## Ti5Co4Ag in P4/mmm
PBEsol results
density of states within about 0.2 eV of the Fermi energy: 1.171 states/eV per atom
spin polarization ratio near the Fermi energy: 12.10 %
largest local magnetic moment (spin contribution): 0.598 Bohr magnetons

## Ba2ScBiPb2O9 in Cmmm
r2SCAN results
volume per atom: 15.0 Å3/atom

## Ta₅Rh in Cmmm
HSE06 results
density of states within about 0.2 eV of the Fermi energy: 0.523 states/eV per atom

## MoPt₄ in I4/m, +2.4% biaxial strain in the (001) plane, other dimensions held
r2SCAN results
avg. NN distance rNN: 2.774 Å
min. Mo–1NN distance: 2.786 Å
maximum distance from Mo to its first-shell neighbors: 2.864 Å

## YRu₃AlSn in P6₃/mmc, +3.6% biaxial strain in the (0001) plane, other dimensions held
r2SCAN+D3(BJ)-ATM results
density of states within about 0.4 eV of the Fermi energy: 1.084 states/eV per atom
total energy per atom referenced to zero strain: 46.32 meV per atom
mean in-plane stress σ∥ (positive = tensile): 10.48 GPa

## CsPo in F4̄3m
r2SCAN+SOC results
density of states within about 0.2 eV of the Fermi energy: 3.704 states/eV per atom
Fermi velocity averaged over the Fermi surface: 0.340 10⁵ m/s

## KYFeCl₆ in P312
PET-OMat-S (machine-learned potential) results
enthalpy of formation: -1.90 eV/atom

## Fe₂CoPd in I4/mmm
PET-OMat-S (machine-learned potential) results
enthalpy of formation: 0.03 eV/atom

## BaCuSO in Pmmm, -0.75% uniaxial strain along [001]
MACE-MPA-0 (machine-learned potential) results
volume per atom: 20.7 Å3/atom

## Cd₃STe₂ in Imm2
N12-SX results
computed VBM–CBM gap: 1.42 eV

## Bi2Si3Se9 in P63/m
SCAN results
directional harmonic mean hole mass ⟨1/mh*⟩⁻¹: 0.802 m_e

## Mg3STe2 in P3m1
PBEsol results
directional harmonic mean hole mass ⟨1/mh*⟩⁻¹: 0.536 m_e
GH: 12.28 GPa
E_VRH: 33.48 GPa
C11: 58.57 GPa
C12: 33.15 GPa

## In₂GaAlO₆ in Cm
PBEsol results
GH: 57.73 GPa
E_VRH: 150.2 GPa
Poisson's ratio (Voigt–Reuss–Hill average): 0.300
isotropic aggregate VP: 5.788 km/s
polycrystalline shear wave velocity: 3.091 km/s

## WTe3 in Cmcm
HSE06 results
density of states within about 0.2 eV of the Fermi energy: 0.247 states/eV per atom

## ZrTaGaC in P3m1
r2SCAN results
ρ: 9.545 g/cm^3
avg. NN distance rNN: 2.381 Å
lattice parameter along the a axis: 3.198 Å
length of lattice vector c: 27.80 Å
average distance from the Ta site to its 3 nearest neighbors: 2.189 Å

## In₃Al₃As₄P₂ in Cm
HSE06 results
computed VBM–CBM gap: 1.68 eV